Calculated properties

When alpha-LiAlO2 (R-3m) is calculated with LDA, the TD-DFT optical penetration depth δp at λ = 30.4 nm is 24.3 nm, the TD-DFT optical penetration depth δp at λ = 58.4 nm is 4.8 nm, the R(30.4 nm) from TDDFT is 0.86 % and the R(58.4 nm) from TDDFT is 36.7 %. When Rb5TlS4 (P-42m, No. 111) is calculated with LDA, the TD-DFT optical penetration depth δp at λ = 30.4 nm is 52.4 nm, the TD-DFT optical penetration depth δp at λ = 58.4 nm is 13.0 nm, the R(30.4 nm) from TDDFT is 0.28 %, the R(58.4 nm) from TDDFT is 4.1 % and the α⁻¹(30.4 nm)/α⁻¹(58.4 nm) is 4.0. When Cs2WBr6 (Fm-3m, No. 225) is calculated with LDA, the TD-DFT optical penetration depth δp at λ = 30.4 nm is 57.6 nm, the TD-DFT optical penetration depth δp at λ = 58.4 nm is 12.9 nm, the R(30.4 nm) from TDDFT is 0.36 %, the R(58.4 nm) from TDDFT is 8.9 % and the α⁻¹(30.4 nm)/α⁻¹(58.4 nm) is 4.5. We ran LDA on Os2B3 (P63/mmc, No. 194) and found that its TD-DFT optical penetration depth δp at λ = 30.4 nm is 24.7 nm, its TD-DFT optical penetration depth δp at λ = 58.4 nm is 5.0 nm, its R(30.4 nm) from TDDFT is 1.71 % and its R(58.4 nm) from TDDFT is 42.4 %. We ran LDA on BaBe2S3 (Cmcm, No. 63) and found that its TD-DFT optical penetration depth δp at λ = 30.4 nm is 116.7 nm, its TD-DFT optical penetration depth δp at λ = 58.4 nm is 9.0 nm, its R(30.4 nm) from TDDFT is 0.43 %, its R(58.4 nm) from TDDFT is 15.6 % and its α⁻¹(30.4 nm)/α⁻¹(58.4 nm) is 12.9. When zircon-type NbBO4 is calculated with r²SCAN, the TD-DFT optical penetration depth δp at λ = 30.4 nm is 9.9 nm, the TD-DFT optical penetration depth δp at λ = 58.4 nm is 6.1 nm, the R(30.4 nm) from TDDFT is 1.61 % and the R(58.4 nm) from TDDFT is 12.3 %. We ran LDA on Re3BeAlSi4 (I4mm) and found that its TD-DFT optical penetration depth δp at λ = 30.4 nm is 74.2 nm, its TD-DFT optical penetration depth δp at λ = 58.4 nm is 11.4 nm, its R(30.4 nm) from TDDFT is 0.33 % and its R(58.4 nm) from TDDFT is 41.8 %. When CsAlS2 (C2/c, No. 15) is calculated with LDA, the TD-DFT optical penetration depth δp at λ = 30.4 nm is 198.7 nm, the TD-DFT optical penetration depth δp at λ = 58.4 nm is 15.7 nm, the R(30.4 nm) from TDDFT is 0.24 %, the R(58.4 nm) from TDDFT is 7.1 % and the α⁻¹(30.4 nm)/α⁻¹(58.4 nm) is 12.7. When KSCl6 (R-3m, No. 166) is calculated with LDA, the TD-DFT optical penetration depth δp at λ = 30.4 nm is 140.3 nm, the TD-DFT optical penetration depth δp at λ = 58.4 nm is 10.0 nm, the R(30.4 nm) from TDDFT is 0.46 %, the R(58.4 nm) from TDDFT is 8.0 % and the α⁻¹(30.4 nm)/α⁻¹(58.4 nm) is 14.0. When cotunnite-type SnCl2 (Pnma) is calculated with LDA, the TD-DFT optical penetration depth δp at λ = 30.4 nm is 70.9 nm, the TD-DFT optical penetration depth δp at λ = 58.4 nm is 15.5 nm, the R(30.4 nm) from TDDFT is 0.15 %, the R(58.4 nm) from TDDFT is 3.8 % and the α⁻¹(30.4 nm)/α⁻¹(58.4 nm) is 4.6. When MgCN2 (R-3m, No. 166) is calculated with LDA, the TD-DFT optical penetration depth δp at λ = 30.4 nm is 38.9 nm, the TD-DFT optical penetration depth δp at λ = 58.4 nm is 10.8 nm, the R(30.4 nm) from TDDFT is 0.42 % and the R(58.4 nm) from TDDFT is 12.3 %. We ran LDA on LiI2 (P42/mnm, No. 136) and found that its TD-DFT optical penetration depth δp at λ = 30.4 nm is 539.0 nm, its TD-DFT optical penetration depth δp at λ = 58.4 nm is 26.1 nm, its R(30.4 nm) from TDDFT is 0.03 %, its R(58.4 nm) from TDDFT is 3.4 % and its α⁻¹(30.4 nm)/α⁻¹(58.4 nm) is 20.6.